DFT results

CuNiHf [#63] by r²SCAN => total DOS at the Fermi energy calculated with SOC 0.47 per eV per atom, cohesive energy with SOC 5.21 eV/atom
Co3SnB [Pm-3m] by r²SCAN => total DOS at the Fermi energy calculated with SOC 0.40 per eV per atom
YbNi4Tl [F-43m] by r²SCAN => total DOS at the Fermi energy calculated with SOC 1.37 per eV per atom
Mo2TaHf [#123] by r²SCAN => total DOS at the Fermi energy calculated with SOC 1.23 per eV per atom
orthorhombic CuBa2Tl2O6 [#64] by r²SCAN => total DOS at the Fermi energy calculated with SOC 0.08 per eV per atom
ZrPd4Sb [Cmmm] by r²SCAN => total DOS at the Fermi energy calculated with SOC 0.37 per eV per atom
AuPt2 [#139] by r²SCAN => total DOS at the Fermi energy calculated with SOC 1.00 per eV per atom
Pt2MnCa2 [#71] by r²SCAN => total DOS at the Fermi energy calculated with SOC 0.50 per eV per atom, cohesive energy with SOC 4.37 eV/atom